Task: estimate the r2SCAN+rVV10 result for a short-circuited thin-film capacitor of (001)-oriented P4mm PbTiO3 contacted by the RuO2 planes of two SrRuO3(001) electrodes (13 cation planes thick, ending in PbO, cubic perovskite SrRuO3 strained to fit the film, abrupt single-domain model) (remark: not checked against measurements).
Answer: perpendicular strain ε_⊥ at the centre of the film, measured from bulk with the same in-plane lattice -3.4 % and mean out-of-plane polar shift between the cation and anion sublattices in the bulk 0.41 Å

Q: What does r2SCAN+rVV10 give for a shorted FeCAP made of (001)-oriented Pca21 ZrO2 and (111)-oriented, titanium-terminated TiN electrodes (8 cation planes thick, rock-salt TiN strained to fit the film, abrupt single-domain model, polarization counted from cubic fluorite) (remark: not checked against measurements)?
A: The perpendicular strain ε_⊥ at the centre of the film, measured from bulk with the same in-plane lattice is 0.2 % and the mean out-of-plane polar shift between the cation and anion sublattices in the bulk is 0.29 Å.

Task: estimate the r2SCAN+rVV10 result for a shorted capacitor of wurtzite Al0.67Sc0.33N (0001) between Ti-ended TiN(111) electrodes (8 cation planes thick, ordered alloy with zigzag chains of the rarer cation, rock-salt TiN strained to fit the film, single domain, with 1/3 N added for each outermost cation at its top interface, polarized away from the top interface) (remark: not checked against measurements; the electrode is strained by up to 5.6%; an interface reacted).
Answer: perpendicular strain ε_⊥ at the centre of the film, measured from bulk with the same in-plane lattice 1.3 %

Q: What does r2SCAN+rVV10 give for a short-circuited capacitor of tetragonal P4mm BaTiO3(001) with Ni-terminated NiAl(001) electrodes (16 cation planes thick, ending in TiO2 below and BaO above, CsCl-type NiAl strained to fit the film, abrupt single-domain model, polarized toward the top interface) (remark: not checked against measurements)?
A: The perpendicular strain ε_⊥ at the centre of the film, measured from bulk with the same in-plane lattice is 0.0 % and the mean out-of-plane polar shift between the cation and anion sublattices in the bulk is 0.14 Å.

Q: What does r2SCAN+rVV10 give for a short-circuited TiC(001)/BaTiO3(001)/TiC(001) heterostructure with BaTiO3 in the tetragonal P4mm phase (17 cation planes thick, ending in TiO2, rock-salt TiC strained to fit the film, abrupt single-domain model) (remark: not checked against measurements; the electrode is strained by up to 8.2%)?
A: The perpendicular strain ε_⊥ at the centre of the film, measured from bulk with the same in-plane lattice is -1.0 %.